HSE06 ΔSCF on r²SCAN geometries run on amorphous InGaZnO_x (In/Ga/Zn molar ratio 3/1/2), O atom (neighbours Zn at 1.97 Å (which has 4 O), Zn at 1.99 Å (5 O), Zn at 2.00 Å (4 O), Ga at 2.04 Å (5 O)), defect-free, quenched sample 2 (remark: not checked against measurements; a learned potential made the glass) finished: core-level O 1s binding-energy shift (relative to its element's mean in the defect-free film) = -0.65 eV
PBEsol ΔSCF on HSE06 geometries run on amorphous SiO2 on β-Ga2O3(-201), O atom (bonded to 1 Si at 1.66 Å and 3 Ga at 2.05 to 2.21 Å; 1.3 Å into the β-Ga2O3 from the interface) in a stack (remark: atoms' shifts narrowly missed their lab check; one small model of the interface) finished: core-level O 1s binding-energy shift (relative to the mean line inside the β-Ga2O3) = 1.07 eV, initial-state part of the O 1s shift (relative to the mean line inside the β-Ga2O3) = 0.76 eV, final-state (screening) part of the O 1s shift (relative to the mean line inside the β-Ga2O3) = 0.31 eV
r²SCAN ΔSCF run on bixbyite Y2O3, O(i)–H(i) complex, charge +1, atom: O with 1 H at 0.99 Å, 4 Y at 2.37 to 2.81 Å and 1 O at 2.72 Å, 1.0 Å from the defect (remark: such values missed their lab check) finished: core-level O 1s binding-energy shift (relative to the perfect crystal) = 2.65 eV, initial-state part of the O 1s shift (relative to the perfect crystal) = 1.94 eV, final-state (screening) part of the O 1s shift (relative to the perfect crystal) = 0.71 eV
HSE06 ΔSCF on r²SCAN+rVV10 geometries run on α-cristobalite SiO2(101) with 4.9 Q³ silanols/nm², O atom (in C6H18N3O3Sn; bonded to H and O; donating an H bond to O) of the adsorbed product of the step O-Sn(NMe2)3* + O3 → O-Sn(NMe2)2(NMeCH2-OOOH)* (earlier: Sn(NMe2)4 binds at O-H and loses NMe2 as HNMe2), coverage 0.61 per nm² (remark: not checked against measurements; the product may have lower forms; less sure, as electrons probably drifted into a level that the hole pulls down) finished: core-level O 1s binding-energy shift (relative to O bonded to O in gaseous O3) = -2.25 eV
HSE06 ΔSCF on r²SCAN+rVV10 geometries run on hydroxylated α-Al2O3(0001), with 15.3 bridging OH per nm², O atom (in a molecule with no bond to the surface; bonded to C; accepting 2 H bonds from O) of intact adsorbed acetic acid, coverage 0.73 per nm² (remark: not checked against measurements) finished: core-level O 1s binding-energy shift (relative to O bonded to C in gaseous AcOH) = -1.59 eV
PBEsol ΔSCF on HSE06 geometries run on SiO2 on Si0.5Ge0.5(001) strained to Si, O atom (bonded to 2 Si at 1.57 to 1.75 Å with an angle of 136°; 2.3 Å from the defect's centre; 3.1 Å into the amorphous SiO2 from the interface) at interstitial H (charge -1; 4.5 Å into the amorphous SiO2 from the interface) in a stack (remark: atoms' shifts narrowly missed their lab check; one small model of the interface; the alloy is an ordered stand-in) finished: core-level O 1s binding-energy shift (relative to the mean line inside the amorphous SiO2 without the defect) = -2.54 eV, initial-state part of the O 1s shift (relative to the mean line inside the amorphous SiO2 without the defect) = -2.20 eV, final-state (screening) part of the O 1s shift (relative to the mean line inside the amorphous SiO2 without the defect) = -0.34 eV
HSE06 ΔSCF on r²SCAN geometries run on monoclinic HfO2 (space group P21/c, #14), point defect O(i), charge 0, on the O site with 3 Hf at 2.04 to 2.14 Å, atom: O with 1 O at 1.49 Å and 3 Hf at 2.15 to 2.28 Å, bonded to the defect's own O (remark: such values missed their lab check) finished: core-level O 1s binding-energy shift (relative to the same site in the perfect crystal) = 2.77 eV, core-level O 1s binding-energy shift (relative to the mean over O's sites in the perfect crystal) = 2.51 eV
LAK ΔSCF on r²SCAN geometries run on amorphous oxide of In and Zn in the atomic ratio 1:2, O atom (of a hydroxyl; neighbours Zn at 1.95 Å (which has 4 O), Zn at 1.99 Å (4 O), Zn at 2.04 Å (4 O); H at 1.030 Å; 1.03 Å from the defect) at interstitial H (charge +1; as a hydroxyl; nearest metals Zn at 2.4 Å, Zn at 2.6 Å, Zn at 2.6 Å, Zn at 2.6 Å and Zn at 2.7 Å) (remark: a learned potential made the glass; the structure isn't a minimum in HSE06; without the cell's charged background, about 0.2 eV higher per unit of positive charge) finished: core-level O 1s binding-energy shift (relative to its element's mean in the defect-free film) = 1.46 eV
LAK ΔSCF on r²SCAN geometries run on non-crystalline InGaZnO4 formed by cooling at 3 kelvin per picosecond, O atom (neighbours Ga at 1.94 Å (which has 5 O), Ga at 1.99 Å (5 O), In at 2.24 Å (5 O), In at 2.30 Å (6 O); 1.74 Å from the defect) at an O vacancy (charge +2; the missing O was bonded to 3 Ga; nearest metals Ga at 1.7 Å, Ga at 2.1 Å, Ga at 2.7 Å, Ga at 2.7 Å and In at 3.3 Å) (remark: not checked against measurements; a learned potential made the glass; includes a lasting rearrangement of the glass; without the cell's charged background, about 0.2 eV higher per unit of positive charge) finished: core-level O 1s binding-energy shift (relative to its element's mean in the defect-free film) = 0.02 eV
PBEsol ΔSCF on HSE06 geometries run on amorphous HfO2 on amorphous InGaZnO4, O atom (bonded to 1 Ga at 1.89 Å, 1 Zn at 1.90 Å and 2 In at 2.24 to 2.38 Å; 6.4 Å into the amorphous InGaZnO4 from the interface) in a stack (remark: atoms' shifts narrowly missed their lab check; one small model of the interface) finished: core-level O 1s binding-energy shift (relative to the mean line inside the amorphous InGaZnO4) = 0.46 eV, initial-state part of the O 1s shift (relative to the mean line inside the amorphous InGaZnO4) = 0.50 eV, final-state (screening) part of the O 1s shift (relative to the mean line inside the amorphous InGaZnO4) = -0.04 eV
HSE06 ΔSCF run on orthorhombic Hf0.5Zr0.5O2(100) on amorphous SiO2, O atom (bonded to 1 H at 0.97 Å, 1 Zr at 2.13 Å and 1 Hf at 2.18 Å; bonded to the added H; 1.1 Å into the orthorhombic Hf0.5Zr0.5O2 from the interface) at interstitial H (charge +1; 0.4 Å into the orthorhombic Hf0.5Zr0.5O2 from the interface) in a stack (remark: atoms' shifts narrowly missed their lab check; one small model of the interface; the alloy is an ordered stand-in) finished: core-level O 1s binding-energy shift (relative to the mean line inside the orthorhombic Hf0.5Zr0.5O2 without the defect) = 2.31 eV
HSE06 ΔSCF on r²SCAN geometries run on amorphous InGaZnO_x (In/Ga/Zn molar ratio 2/1/3), O atom (neighbours Ga at 1.90 Å (which has 5 O), Zn at 1.99 Å (4 O), Zn at 2.03 Å (4 O), In at 2.61 Å (6 O)), defect-free, quenched sample 1 (remark: not checked against measurements; a learned potential made the glass) finished: core-level O 1s binding-energy shift (relative to its element's mean in the defect-free film) = 0.08 eV